## Ta5N6 (P63/mcm)
r²SCAN results
mean Bader charge (Ta): 2.06 e
mean Bader charge (N): -1.71 e

## NiSe2Br (C2/m, no. 12)
r²SCAN+rVV10 results
mean Bader charge (Ni): 0.55 e
mean Bader charge (Se): -0.10 e
mean Bader charge (Br): -0.34 e

## CaCuIn5 (P4/mmm, no. 123)
r²SCAN results
mean Bader charge (Ca): 1.29 e
mean Bader charge (Cu): -0.39 e
mean Bader charge (In): -0.18 e

## CaPd3Sb (Imma, no. 74)
r²SCAN results
mean Bader charge (Ca): 1.42 e
mean Bader charge (Pd): -0.49 e
mean Bader charge (Sb): 0.06 e

## TlCuHgS2 (P2/c)
r²SCAN+rVV10 results
mean Bader charge (Tl): 0.64 e
mean Bader charge (Cu): 0.40 e
mean Bader charge (Hg): 0.48 e
mean Bader charge (S): -0.76 e

## C14H10O2N2Br2 (P-1, no. 2)
r²SCAN+rVV10 results
mean Bader charge (C): 0.17 e
mean Bader charge (H): 0.20 e
mean Bader charge (O): -1.21 e
mean Bader charge (N): -0.86 e
mean Bader charge (Br): -0.10 e

## Ta2VSe6 (C2/m, no. 12)
r²SCAN+rVV10 results
mean Bader charge (Ta): 1.86 e
mean Bader charge (V): 1.29 e
mean Bader charge (Se): -0.83 e

## FeCoRh2 (P4/mmm)
r²SCAN results
mean Bader charge (Fe): 0.68 e
mean Bader charge (Co): 0.41 e
mean Bader charge (Rh): -0.55 e

## La12Co6Bi (Im-3, no. 204)
r²SCAN results
mean Bader charge (La): 0.88 e
mean Bader charge (Co): -1.37 e
mean Bader charge (Bi): -1.72 e

## Ho6FeSb2 (P-62m)
r²SCAN+rVV10 results
mean Bader charge (Ho): 1.09 e
mean Bader charge (Fe): -2.50 e
mean Bader charge (Sb): -2.01 e

## LiSn2As3 (Cc, no. 9)
r²SCAN+rVV10 results
mean Bader charge (Li): 0.86 e
mean Bader charge (Sn): 0.80 e
mean Bader charge (As): -0.82 e

## Ni2SnGe (Pbcm, no. 57)
r²SCAN results
mean Bader charge (Ni): -0.30 e
mean Bader charge (Sn): 0.47 e
mean Bader charge (Ge): 0.12 e